{"formula": "dipolar dissociation (DD) channel e⁻ + ZrCl2Br → Cl⁻ + [ZrClBr]⁺ + e⁻ (gas phase)", "xc": "PBE0-D3(BJ)//ωB97X-D3(BJ)", "remark": "not checked against measurements", "thermochemical threshold at 0 K [eV]": 8.85}
{"formula": "gas-phase dissociative ionization e⁻ + Cu(NMe2) → Cu⁺ + NMe2 + 2 e⁻", "xc": "PBE0-D3(BJ)//ωB97X-D3(BJ)", "remark": "not checked against measurements", "thermochemical threshold at 0 K [eV]": 9.69}